Calculated properties

Task: estimate the PBEsol (partly with r²SCAN force constants) + T-matrix and Boltzmann transport result for a B$_{i}$ center in cubic diamond (carbon) (neutral charge state with 1 unpaired electron) (remark: the same calculation in r2SCAN missed its lab check; leaves out scattering by the defect's spin or reorientation; from a small supercell, whose images affect the defect strongly).
Answer: threshold defect concentration (10% decrease in lattice thermal conductivity κ$_{lat}$, 300 K) 1.8e+18 per cm³ and threshold defect concentration (50% decrease in lattice thermal conductivity κ$_{lat}$, 300 K) 2.4e+19 per cm³

Task: estimate the PBEsol ΔSCF on r²SCAN+rVV10 geometries result for a surface Ti atom (bonded to 8 Si, and to Cl of the adsorbate; level with the adsorbate-free surface's top heavy atom; one of 2 alike) beside intact adsorbed SiCl4 on pristine (001) facet of C54-type TiSi$_{2}$ (θ = 0.64 nm⁻²) (remark: its lab check passed, but had no case like this; the thin slab distorts; the surface is metastable, as it has a lower form; at best metastable, as a reacted form is lower).
Answer: titanium 2p3/2 core-electron binding energy shift (ΔCEBE) from the same level in the substrate 0.43 eV

Q: What does r2SCAN give for Ta on Zr's site in ZrO2 in Pca21?
A: The d$_{min}$(Ta–O), q = 0 is 1.99 Å, the magnitude of the Ta displacement from its lattice site for defect charge 0 is 0.04 Å, the d$_{min}$(Ta–O), q = -1 is 2.09 Å and the magnitude of the Ta displacement from its lattice site for defect charge -1 is 0.07 Å.

Q: What does RPBE//rev-vdW-DF2 give for the fragmentation of a C6 chain adsorbed on Ni/Si-terminated NiSi(111) into surface-bound CCCC and C2 (chain-C6: a chain of bare carbon atoms) (remark: the surface itself rearranges; the saddle has no imaginary mode on a rigid slab; the barrier may be too low, as DFT didn't follow the whole path)?
A: The barrier height from the adsorbed reactant to the transition state is 1.10 eV.

Task: estimate the r²SCAN+rVV10 result for rutile TiO2 with 2 Al for Ti and 1 O vacancy in 8 formula units (lowest arrangement found, (001) film at -2% biaxial strain, space group Cm) (remark: not checked against measurements).
Answer: energy of the strained cell relative to the stress-free cell 25.1 meV per formula unit and mean in-plane stress (positive for tension) -6.9 GPa

Q: What does a collision-limit estimate on r²SCAN-D4//PBE0-D3(BJ) give for the gas-phase reaction BBr3(NCMe) → BBr3 + MeCN (NCMe: acetonitrile) (remark: not checked against measurements)?
A: The upper-limit estimate of log10(k$_{∞}$ / s⁻¹) at T = 200 °C is 12.6.

Task: estimate the ωB97X-D3(BJ) result for the transition structure for PtH(CH3)Cl2(CO) formation from PtCl2(CO) and CH4 by gas-phase oxidative addition (singlet pathway).
Answer: magnitude of the imaginary vibrational frequency 698 cm-1 and net charge of the first reactant fragment from Hirshfeld population analysis -0.06 e

Q: What does LAK give for BiCuBa in P6$_{3}$/mmc, #194 (at the r2SCAN equilibrium geometry) (remark: without dispersion, so weakly bound layers or chains may lie too far apart; its Fermi surface is small, so slight doping could change this greatly; it has a gap, or nearly one, in some functional, so may be no metal)?
A: The average Fermi velocity is 3.14 ×10⁵ m/s.

Q: What does transition-state theory on ωB97M-V//PBE0-D3(BJ) give for the gas-phase reaction GeH3(OH) → GeH2 + H2O (remark: not checked against measurements)?
A: The decadic logarithm of k∞ in s⁻¹ at a temperature of 200 °C is -13.5, the decadic logarithm of k∞ in s⁻¹ at a temperature of 300 °C is -8.8 and the decadic logarithm of k∞ in s⁻¹ at a temperature of 400 °C is -5.5.

Task: estimate the LAK on r²SCAN geometries result for a Ga atom (bonded to 4 O; 3.78 Å from the defect) at an O vacancy (charge 0; the missing O was bonded to 1 In and 2 Ga; nearest metals Ga at 1.5 Å, Ga at 1.6 Å, In at 2.3 Å, In at 3.5 Å and Ga at 3.6 Å) in amorphous In-Ga oxide (In:Ga = 1:1) (remark: such values missed their lab check; a learned potential made the glass; includes a lasting rearrangement of the glass).
Answer: ⁷¹Ga QCC (C_Q) 25.1 MHz

Q: What does transition-state theory on r²SCAN+rVV10 (no better than guessing on published processes) give for the initial uptake of AlCl3 with no inhibitor on bare Cu(111) vs. methylated amorphous SiO$_{2}$ standing in for SiOCH, σ(Si-CH$_{3}$) = 2.8 nm⁻², σ(OH) = 1.4 nm⁻² (10 Pa precursor partial pressure) (remark: this method missed its lab check on sticking probabilities; first steps on ideal surfaces, not a film's selectivity; one patch of a glass that a learned potential made; the slab may have a lower form; this approach missed its lab check on selectivity; uptake on Cu(111) may be too high)?
A: The log10 of the uptake rate ratio of Cu(111) to SiOCH at 150 °C is 0.0.

Q: What does r²SCAN+rVV10 give for the reaction Sb (adatom) + Si (top layer) → Sb (top layer) + Si (adatom) (incorporation of an adatom) on clean Si(001)-2×1, strained by −3.0% in its plane (2.22 nm² supercell) (remark: its k-points omit Γ, so the gap may be too wide)?
A: The highest occupied level of the slab (with Sb as an adatom, relative to vacuum) is -5.21 eV, the lowest unoccupied level of the slab (with Sb as an adatom, relative to vacuum) is -4.50 eV, the highest occupied level of the slab (with Sb in the top layer, and the Si atom that it displaced as an adatom nearby, relative to vacuum) is -5.27 eV and the lowest unoccupied level of the slab (with Sb in the top layer, and the Si atom that it displaced as an adatom nearby, relative to vacuum) is -4.49 eV.

Q: What does ωB97M-V/SMD//B3LYP-D4 give for the intermediate in the aqueous oxidation of the Si-H bond of SiH2(SiH3)-H (a cluster model of silicon) by HO2⁻ (3 further explicit waters, etchant at 1 mol/L, multistep oxidation; at this point: adduct)?
A: The Si-H WBO (bond to leaving group) is 0.89, the intrinsic atomic orbital (IAO) charge on the Si center is 0.50 e, the IAO charge q(H) of the leaving atom is -0.18 e and the Wiberg bond order of the new Si–O bond is 0.30.

Q: What does r²SCAN+rVV10 + transition-state theory with a kT/h prefactor give for an N dangling bond (backed by two Si and one Ga) near the interface of Si3N4 on the polar faces of GaN (1.3 Å into the amorphous Si3N4 from interface 1, the Ga face, (0001), of GaN against Si3N4, total charge 0, reaction: N-H + H′2 → N-H′ + HH′) (remark: one path at one site in one model; an end point may not be fully relaxed; more than one step, with one saddle converged; not checked against measurements)?
A: The common logarithm of the forward rate coefficient in s⁻¹, with zero-point correction, at 125 °C is -0.1 and the common logarithm of the forward rate coefficient in s⁻¹, with zero-point correction, at 400 °C is 5.4.

Task: estimate the harmonic transition-state theory on optB88-vdW//rev-vdW-DF2 result for *HN(CH$_{3}$)$_{2}$ → *CH$_{3}$NHCH$_{2}$ + *H on CoSi$_{2}$(111) (Si-terminated) (remark: the same calculation in rev-vdW-DF2 missed its lab check on barriers).
Answer: log10 k$_{fwd}$ (s⁻¹) at 200 °C -1.3, log10 k$_{fwd}$ (s⁻¹) at 300 °C 1.1, log10 k$_{fwd}$ (s⁻¹) at 400 °C 2.7, 300 °C reverse rate constant per site at unit coverages, log10(k/s⁻¹) 5.1 and log10 of the reactive sticking probability at 300 °C -5.7

Task: estimate the r2SCAN result for an Ir$_{Hf}$ center in monoclinic hafnium(IV) oxide (net spin moment: 0 μB for charge -5, 1 μB for charge -6, metastable defect configuration for charge -5) (remark: the same atoms are lower as another defect; an unsure charge correction; one charge would lose its carrier to a band; the host also self-traps holes; such energies were too low in their lab check).
Answer: E$_{em}$^vert (h⁺ capture, initial q = -6) 3.43 eV

Q: What does r2SCAN give for an O atom (bonded to 2 In, 1 Ga and 1 Zn; 2.25 Å from the defect) at interstitial H (charge +1; as a hydroxyl; nearest metals Ga at 2.3 Å, Zn at 2.4 Å, Zn at 2.5 Å, Zn at 2.6 Å and In at 3.1 Å) in amorphous In-Ga-Zn oxide (In:Ga:Zn = 1:1:2) (remark: not checked against measurements; a learned potential made the glass; without the cell's charged background, about 0.2 eV higher per unit of positive charge; with the core hole its sign may differ)?
A: The initial-state O 1s core-level shift (CLS) from the mean O binding energy in the defect-free film is -0.12 eV and the ΔE$_{B}$(O 1s, initial state) with respect to the same site in the defect-free cell is 0.20 eV.

Task: estimate the HSE06 ΔSCF on r²SCAN+rVV10 geometries result for a C atom (bonded to 3 H and Al; one of 3 alike) of intact adsorbed AlMe3 on amorphous SiO$_{2}$ surface with Si-CH$_{3}$ species at an areal density of 4.1 nm⁻² (θ = 0.69 nm⁻²) (remark: not checked against measurements; one small patch, and a learned potential made the glass; at best metastable, as a reacted form is lower).
Answer: C 1s CLS (reference: C bonded to 3 H and Al in TMAl gas) -1.85 eV

Task: estimate the rev-vdW-DF2 result for MoO$_{2}$(NH$_{3}$)Cl$_{2}$ bound to the (001) face of β-Mo$_{2}$N terminated by both molybdenum and nitrogen.
Answer: maximum Mo-O bond length within the adsorbate 1.88 Å

Q: What does optB88-vdW//rev-vdW-DF2 give for SiH$_{3}$Cl on Mo(110) (remark: the same calculation in rev-vdW-DF2 missed its lab check; some starts fell apart, so it may be short-lived)?
A: The E$_{ad}$ (negative = bound) is -2.33 eV and the formation energy relative to SiH$_{4}$(g), HCl(g) and H$_{2}$(g) is -3.12 eV.

Q: What does ωB97M-V//ωB97X-D3(BJ) give for gaseous SnMe3(OH) (name: hydroxotrimethyltin) (remark: the ion is at best metastable)?
A: The Sn 5p weight in the excess-electron MO of the relaxed anion is 39 %, the Sn 5s weight in the excess-electron MO of the relaxed anion is 18 %, the O 2p weight in the excess-electron MO of the relaxed anion is 12 %, the C 2p weight in the excess-electron MO of the relaxed anion is 11 %, the H 1s weight in the excess-electron MO of the relaxed anion is 6 % and the C 2s weight in the excess-electron MO of the relaxed anion is 4 %.

Q: What does HSE06 give for AlAuCa in Pnma, #62 (r2SCAN-optimized geometry with lattice parameters b < a < c)?
A: The Sharvin conductance per unit area through the (111) plane is 0.389 ×10¹⁵ S/m².

Q: What does ωB97M-V//ωB97X-D3(BJ) give for the gas-phase dissociative electron attachment e⁻ + AsCl2(SMe) → AsCl(SMe)⁻ + Cl (remark: not checked against measurements)?
A: The reaction threshold energy from thermochemistry at 0 K is 1.37 eV.

Task: estimate the HSE06-D3(BJ)//r²SCAN+rVV10 result for gaseous Ga(CH3)3 (remark: only r2SCAN+rVV10 has a lab check's verdict).
Answer: dimerization energy per dimer, negative if bound -0.32 eV